At the rev-vdW-DF2 level, the reaction cyclo[CCHCHCHCH]* → CHCHCHCHC* on Al/Ir-terminated IrAl(110) shows a d(C–C) at the saddle point for the bond being cleaved of 2.18 Å, a magnitude of the imaginary vibrational wavenumber at the saddle point, slab kept rigid of 178 cm⁻¹, a net QTAIM charge on the adsorbate in the transition state of -1.08 e and a zero-point energy correction to the forward activation energy of -0.06 eV.

At the r2SCAN+rVV10 level, iPrOH adsorbed on diamond(100)-(2×1), with one H on each dimer atom (coverage 0.99 per nm², intact) shows a slab deformation energy of 0.00 eV, a deformation energy of the adsorbate of 0.00 eV, an interaction energy between the deformed adsorbate and the deformed surface of -0.32 eV and a dispersion component of the adsorption energy from the nonlocal correlation functional of -0.22 eV.

At the r2SCAN+rVV10//rev-vdW-DF2 level, the reaction Mo(acac)2* → Mo(CH3C(O)CC(CH3)O)(acac)* + H* on Mo(110) (acac: acetylacetonate) (remark: this method puts whole depositions too far uphill) shows a reaction energy at infinite separation of the adsorbed species of -0.60 eV.

At the ωB97M-V without VV10//ωB97X-D3(BJ) level, gaseous Pd(allyl)(NH2) (name: (allyl)(amido)palladium) (remark: not checked against measurements) shows an isotropic static electronic polarizability of 12.8 Å³.

According to r2SCAN+rVV10, a surface O atom (bonded to 3 Al, and to Hf of the adsorbate; 1.3 Å below the adsorbate-free surface's top heavy atom) beside the adsorbed product of the step O-H* + HfCl4 → O-HfCl3* + HCl on hydroxyl-terminated alpha-Al2O3(1-102) with 4.1 terminal and 4.1 bridging OH groups per square nanometer (coverage 0.82 per nm²) (remark: the product may have lower forms) has a min. O-Al bond distance of 1.87 Å, a largest bonded O–Al distance of 1.96 Å and an oxygen–hafnium bond distance to the adsorbate of 2.06 Å.

According to r2SCAN-D4//ωB97X-D3(BJ), gaseous GaFI2 (name: fluorodiiodogallium) (remark: not checked against measurements; probably a little low, as the bonds to iodine come out too short) has an electron affinity at the fixed neutral geometry of 0.87 eV and a vertical photodetachment energy of the anion of 3.08 eV.

At the HSE06 level, Al-site Sb in YAG (Y3Al5O12) (on the 16a site with 6 O neighbours at a mean 1.92 Å) (remark: a further charge may be stable) shows a maximum stable charge state of 2 e and a lowest stable charge state of 0.00 e.

According to ωB97X-D3(BJ), the transition state for the gas-phase protolysis reaction TaI5 + N2H4 → Ta(NH2NH)I4 + HI (singlet path, step 1 of 2) has an abs(ν_imag) of 45 cm⁻¹, a d(I–H) of the additional bond between the reactants of 2.39 Å, a Mayer bond order of the additional I–H bond between the two reactants of 0.21 and a Hirshfeld partial charge summed over the first reactant's atoms of -0.36 e.